DFT results

Task: estimate the r²SCAN+U result for Ba$_{2}$NiMnClF$_{7}$ in P2$_{1}$/m.
Answer: field gradient Vzz (Ni) 3.46 ×10²¹ V/m², field gradient's asymmetry (Ni) 0.02, quadrupole coupling size (Ni) 13.6 MHz, highest NQR line (Ni) 6.78 MHz, field gradient Vzz (Mn) 3.88 ×10²¹ V/m² and field gradient's asymmetry (Mn) 0.11

Task: estimate the r2SCAN result for NiIrSn$_{2}$ in P-3m1 (remark: metallic, and in good metals electrons carry most of the heat).
Answer: bulk over shear modulus 2.53, longitudinal sound speed 4.39 km/s, transverse sound speed 2.24 km/s, mean sound speed 2.51 km/s, Debye temperature 283 K and minimum lattice thermal conductivity 0.71 W/(m K)